Calculated properties

Y2PdGa7 (P4mm) by r²SCAN+D3(BJ)-ATM -> near-Fermi-level density of states (DOS, window half-width ≈ 0.4 eV) 0.270 states/eV per atom
Sc3Pd2NiSn3 (P-62m), neutral Sc interstitial, 27-atom cell by DFT (r2SCAN) -> near-Fermi-level density of states (DOS, window half-width ≈ 0.4 eV) 0.444 states/eV per atom
Cr3Ir (Pm-3n), In substituting for Ir, 1 in 8 by DFT (r2SCAN) -> near-Fermi-level density of states (DOS, window half-width ≈ 0.4 eV) 1.206 states/eV per atom
Cr2CoGe (F-43m) by MS-PBEl (remark: doubtful) -> near-Fermi-level density of states (DOS, window half-width ≈ 0.4 eV) 0.630 states/eV per atom, spin polarization near the Fermi level 92.86 %, highest spin moment of any atom 2.318 μB
Mg4Au2Zn (R-3m) by optB86b-vdW -> near-Fermi-level density of states (DOS, window half-width ≈ 0.4 eV) 0.317 states/eV per atom
PdIn (Pm-3m) by r²SCAN+SOC -> near-Fermi-level density of states (DOS, window half-width ≈ 0.4 eV) 0.340 states/eV per atom
AsSe (Fm-3m) by DFT (LDA) -> near-Fermi-level density of states (DOS, window half-width ≈ 0.4 eV) 0.570 states/eV per atom
RuRhAl12 (Amm2) by vdW-DF-C09 -> near-Fermi-level density of states (DOS, window half-width ≈ 0.4 eV) 0.325 states/eV per atom
Cu15In4 (P4/mmm), Pd_Cu defect (site 4 of 6), Pd doping level: 6.67% by DFT (PBEsol) -> near-Fermi-level density of states (DOS, window half-width ≈ 0.4 eV) 0.300 states/eV per atom
Ca5Si2Bi (Fmmm), neutral Ca interstitial, 32-atom cell by r²SCAN+SOC (remark: doubtful: the average over energy may be far from the value at the Fermi level itself, and can even change the other way) -> near-Fermi-level density of states (DOS, window half-width ≈ 0.4 eV) 0.397 states/eV per atom
TiMoAlN (P63mc) by r²SCAN+D3(BJ)-ATM+SOC -> near-Fermi-level density of states (DOS, window half-width ≈ 0.4 eV) 0.551 states/eV per atom
Zr2TaWC4 (P2/m), Mo_Ta defect, sublattice concentration 1/4 by rev-vdW-DF2 -> near-Fermi-level density of states (DOS, window half-width ≈ 0.4 eV) 0.310 states/eV per atom